Calculated properties

According to SG4, Nb2WCu2Al4 in Cm, #8 (remark: doubtful: the cell and its end members may not have kept one structure) has an E_mix (ref. W3Cu2Al4 and Nb3Cu2Al4, both C2/m) of -0.968 meV atom⁻¹.

According to SevenNet-l3i5 (machine-learned potential), NbW2Cu2Al4 in C2/m, #12 (remark: doubtful: the cell and its end members may not have kept one structure) has an E_mix (ref. W3Cu2Al4 and Nb3Cu2Al4, both C2/m) of 15.39 meV atom⁻¹.